First-principles data

Crystal, Space group, System, Method, Remark, Result
Mg2SnGeO6, "R3, no. 146", "neutral vacancy on the germanium sublattice (VGe), 40-atom supercell", DFT-PBEsol, -, total spin magnetic moment of the cell 4.001 Bohr magnetons; max. atomic spin moment m_s 0.462 Bohr magnetons
In2GaAlO6, "P-6m2, no. 187", "lead atom occupying an indium lattice site (PbIn), 1 out of 6", DFT-PBEsol, "doubtful: the moment doesn't fit the electron count, so bands are partly filled on this k-mesh", total spin magnetic moment of the cell 0.681 Bohr magnetons; max. atomic spin moment m_s 0.179 Bohr magnetons
MgSc2GeO6, "P21/c, no. 14", "fluorine atom occupying an oxygen lattice site (FO) (site 1 of 3), 1 out of 24", r2SCAN+D3(BJ), -, total spin magnetic moment of the cell 1 Bohr magnetons; max. atomic spin moment m_s 0.125 Bohr magnetons
InAl2Sb3, I-4m2, "neutral H interstitial, 30-atom cell", DFT (LDA), "doubtful: the moment doesn't fit the electron count, so bands are partly filled on this k-mesh", total spin magnetic moment of the cell 0.843 Bohr magnetons; max. atomic spin moment m_s 0.347 Bohr magnetons
In3GaSe2S2, P3m1, "neutral In vacancy (site 2 of 3), under +1.5% of biaxial strain in the (0001) plane, 32-atom cell", PBE+D3(BJ), "doubtful: the moment doesn't fit the electron count, so bands are partly filled on this k-mesh", total spin magnetic moment of the cell 0.543 Bohr magnetons; max. atomic spin moment m_s 0.036 Bohr magnetons
Ba2ZrTiO6, "Fm-3m, no. 225", "niobium atom occupying a titanium lattice site (NbTi), 1 out of 4", AM05, doubtful, total spin magnetic moment of the cell 0.111 Bohr magnetons; max. atomic spin moment m_s 0.026 Bohr magnetons
SiSSe, "P1, no. 1", "phosphorus atom occupying a selenium lattice site (PSe) (site 1 of 4), doped with 8.33% phosphorus", DFT-PBEsol, -, total spin magnetic moment of the cell 1 Bohr magnetons; max. atomic spin moment m_s 0.299 Bohr magnetons
Li4AgF5, C2/m, "neutral Li vacancy (5-fold site), 30-atom cell", DFT-PBEsol, -, total spin magnetic moment of the cell 1 Bohr magnetons; max. atomic spin moment m_s 0.207 Bohr magnetons
B4NP3, "Pmm2, no. 25", "neutral vacancy on the phosphorus sublattice (VP) (site 2 of 2), 32-atom supercell", DFT-PBE, doubtful, total spin magnetic moment of the cell 1 Bohr magnetons
ordered W0.5Mo0.5Se2, "P-6m2, no. 187", "niobium atom occupying a molybdenum lattice site (NbMo), 1 out of 4", PBE+D3(BJ), doubtful, total spin magnetic moment of the cell 0.161 Bohr magnetons; max. atomic spin moment m_s 0.023 Bohr magnetons
Y3Sc2InN6, "Pm, no. 6", "neutral vacancy on the scandium sublattice (VSc) (site 1 of 2), 24-atom supercell", DFT-PBEsol, "doubtful: the moment doesn't fit the electron count, so bands are partly filled on this k-mesh", total spin magnetic moment of the cell 1.931 Bohr magnetons; max. atomic spin moment m_s 0.246 Bohr magnetons
HfSnGe2Si2N8, P1, "neutral Si vacancy (site 2 of 2), 28-atom cell", DFT-PBEsol, -, total spin magnetic moment of the cell 4.002 Bohr magnetons; max. atomic spin moment m_s 0.497 Bohr magnetons
BN, P-6m2, "Ge substituting for B (site 2 of 2), 1 in 18", DFT (LDA), -, total spin magnetic moment of the cell 1 Bohr magnetons; max. atomic spin moment m_s 0.437 Bohr magnetons
InGaAl2N4, "Cm, no. 8", "magnesium atom occupying an aluminum lattice site (MgAl) (site 2 of 4), 1 out of 8", DFT-r2SCAN, doubtful, total spin magnetic moment of the cell 0.403 Bohr magnetons; max. atomic spin moment m_s 0.075 Bohr magnetons
AlPO4, "I-4, no. 82", "neutral vacancy on the phosphorus sublattice (VP), 48-atom supercell at -1% (001) epitaxial strain", WC, -, total spin magnetic moment of the cell 5 Bohr magnetons; max. atomic spin moment m_s 0.756 Bohr magnetons
TiSiO4, "P-6m2, no. 187", "aluminum atom occupying a silicon lattice site (AlSi), 1 out of 6", PBE0, doubtful, total spin magnetic moment of the cell 1 Bohr magnetons